Simulation summary

formula & case & method & remark & estimated outward kinetic energy of the ejected InF$_3$ after a recoil of 10.42 eV [eV] & estimated outward kinetic energy of the ejected InF$_3$ after a recoil of 13.4 eV [eV] \\
\hline
a-InGaZnO$_4$ with each replaced O exchanged for 2 F, 7.7 per nm², starting from the bare surface & recoil ejection of InF from the surface, kick along the outward normal to the group InF as a whole with ligands that it shared with its neighbours, which has 2 In-O, 3 In-F and 1 F-Zn bonds to the surface and whose In lies 1.78 Å below the highest atom, 1.16 nm² cell at 0 K & r2SCAN molecular dynamics & not checked against measurements; a learned potential made the glass & 1.07 & 3.60 \\